CH3CHCH2 surface species on a CoSi2(111) slab with silicon termination by detailed balance with unit sticking on rev-vdW-DF2 (remark: this method missed its lab check on binding energies) -> base-10 logarithm of the desorption rate constant in s⁻¹ at 200 °C 11.3, base-10 logarithm of the desorption rate constant in s⁻¹ at 300 °C 12.4, base-10 logarithm of the desorption rate constant in s⁻¹ at 400 °C 13.1
methylated amorphous SiO2 (a model of SiOCH), with 2.8 Si-CH3 and 1.4 OH per nm², reaction benzaldehyde → C7H6O(CH3)* (in which the surface's Si-C bond parts, with what it took from the surface in brackets), 1.45 nm² cell by HSE06-D3(BJ)//r²SCAN+rVV10 (remark: r2SCAN+rVV10 missed its lab check on barriers; one patch of a glass that a learned potential made; the slab may have a lower form) -> transition-state energy referenced to the reactants at infinite separation 2.19 eV
lithium- and zirconium-codoped wurtzite GaN, with 2.08% and 4.17% of cation sites occupied, respectively, stress-free, one Ga45Zr2LiN48 SQS, homogeneous ferroelectric reversal along the path through the layered-hexagonal nonpolar reference by r²SCAN+rVV10 (remark: not checked against measurements) -> polarisation switching barrier 411.5 meV per formula unit, energy offset of the reversed-polarization state from the starting state, without dopant migration -1.2 meV per formula unit, ½ΔP on switching, c-axis component 131.4 μC/cm2
2L-SnS2 (antiparallel, AbC AcB → AbC BaC sliding), vertical pressure P_z = 8 GPa, site labels in bottom-up order, uppercase anions by HSE06-D3(BJ) on r²SCAN+rVV10 geometries (remark: not checked against measurements) -> change in the electrostatic potential jump, upper minus lower vacuum -147.7 mV, switchable 2D sheet polarization (half the size of the change in dipole per area normal to the plane) 0.654 pC/m
tin in place of an ruthenium atom in amorphous Ru37Ta37N26, mean of the per-site values by RPBE on r²SCAN geometries (remark: not checked against measurements; a learned potential made the glass; only 2 sites gave a value) -> substitutional energy with respect to bulk tin and bulk ruthenium 0.56 eV
gaseous Ni(CO)3(CNMe), name: tricarbonyl(methyl isocyanide)nickel by binary-encounter-Bethe (BEB) theory on Hartree-Fock orbitals with an ωB97M-V threshold (remark: not checked against measurements; its ionization threshold is unsure; Hartree-Fock's electronic state may differ from DFT's) -> peak value of the total electron ionisation cross-section Q_ion 16.4 Å², electron impact energy at maximum σ_ion 102 eV
β-Ga2O3, interstitial C (C_i), +3 charge state, S = 1/2, symmetry close to Cs by DD-PBE0 on HSE06 geometries (remark: this charge is never the stable one) -> total net spin on carbon atoms 0.58 electrons, total net spin on gallium atoms 0.07 electrons, total net spin on oxygen atoms 0.35 electrons
monolayer H-MoTe2 on a polar monolayer of α-In2Se3, 2×2 on √3×√3 cells, rotated by 30°, the polar layer strained to fit, the polar layer's dipole towards H-MoTe2, which lies on its fourfold side by HSE06 on r²SCAN+rVV10 geometries (remark: not checked against measurements) -> valence band offset (H-MoTe2's edge minus the polar layer's) 0.411 eV, valence band edge of H-MoTe2 relative to the vacuum below the polar layer -6.619 eV, conduction band offset (H-MoTe2's edge minus the polar layer's) 0.316 eV, conduction band edge of H-MoTe2 relative to the vacuum below the polar layer -5.094 eV
P(CH3)2* → PCH3* + CH3* on Cu(111) by harmonic transition-state theory on optB88-vdW//rev-vdW-DF2 (remark: the same calculation in rev-vdW-DF2 missed its lab check on barriers) -> lg(k_fwd/s⁻¹) at 200 °C -1.1, lg(k_fwd/s⁻¹) at 300 °C 1.3, lg(k_fwd/s⁻¹) at 400 °C 3.0, log10 k_b (s⁻¹ per site, unit coverages) at 300 °C 6.5
single substitutional Ta impurity in the surface plane of Al(111) by RPBE on rescaled rev-vdW-DF2 geometries (remark: the same calculation in rev-vdW-DF2 missed its lab check on pure metals) -> substitution energy of Ta for Al relative to bulk Ta and bulk Al -0.03 eV, segregation energy ΔE_seg referenced to a like site 4.7 Å beneath the surface (negative values favour this site) 0.80 eV
beryllium–magnesium neutral-atom pair in isolation, lowest electronic state found, relative to the separated-atom limit by scalar-relativistic MP2 (remark: not checked against measurements; less sure, as one determinant describes the pair poorly) -> pair potential V(r) at r = 1.4 Å 7.997 eV, pair potential V(r) at r = 2.4 Å 0.606 eV, pair potential V(r) at r = 2.6 Å 0.431 eV
a (101) superlattice of rutile TiO2 and ZrO2, 2 and 1 cation planes in turn, stress-free, space group P21/c, the ideal rutile cell's axes, single domain at 0 K and fixed strain by GGA-PBEsol (remark: the same calculation in r2SCAN+rVV10 missed its lab check; the rutile cell can't hold a distortion that may lower it; undoped rutile TiO2 comes out much too soft) -> lowest principal static dielectric constant 71.7, intermediate principal static relative permittivity 119, ε_static (largest eigenvalue) 172
bare Mo(110), C atom (in C10H14CuO4; bonded to H and 2 C, and to Mo of the surface) of the adsorbed product of the step Cu(acac)2 → Cu(acac)* + acac*, coverage 0.89 per nm² by RPBE ΔSCF on r²SCAN+rVV10 geometries (remark: its lab check passed, but had no case like this; the product may have lower forms) -> C 1s core-level binding energy relative to E_F (calibrated against one experimental peak) 284.17 eV
InGaZnO4 (amorphous, quench rate = 3 K/ps), O atom (bonded to 1 Ga and 3 Zn; 2.68 Å from the defect) at interstitial H (charge -1; as H on metal; nearest metals Zn at 1.6 Å, Ga at 2.0 Å, Zn at 2.2 Å, Zn at 2.8 Å and Ga at 2.9 Å) by r²SCAN (remark: not checked against measurements; a learned potential made the glass; usually not the lowest form at this charge; without the cell's charged background, about 0.2 eV higher per unit of positive charge; with the core hole its sign may differ) -> initial-state ΔBE(O 1s) vs. the O mean in the defect-free film 0.57 eV, initial-state oxygen 1s core-electron binding energy minus that of the same atom without the defect -0.14 eV
polar orthorhombic (Pca21) ZrO2 with B on 12.5% of the cation sites and compensating vacancies on 3.12% of the O sites, zero pressure, one Zr28B4O62 SQS by r²SCAN+rVV10 (remark: the polar phase is strongly distorted) -> average Bader charge of B 2.42 e, average Bader charge of Zr 2.69 e, average Bader charge of O -1.37 e
a-In–Ga–Zn–O with cation ratio In:Ga:Zn = 4:2:3, O atom (neighbours Zn at 2.06 Å (which has 4 O), In at 2.14 Å (6 O), In at 2.15 Å (6 O), In at 2.20 Å (5 O)), defect-free quenched configuration #1, spectral broadening 1 eV, measured ZnO peak used as the energy calibration standard by LAK with a full core hole on r²SCAN geometries (remark: not checked against measurements; a learned potential made the glass) -> oxygen K-edge photoabsorption cross section at peak 1 of 5 1.13 Mb, peak absorption cross section at the oxygen K edge (2nd peak out of 5) 0.69 Mb, O K-edge XANES peak cross-section (peak 3 of 5) 0.73 Mb, O K-edge XAS intensity at the top of peak 4 of 5 (as a cross section) 0.47 Mb, O K-edge XAS intensity at the top of peak 5 of 5 (as a cross section) 0.46 Mb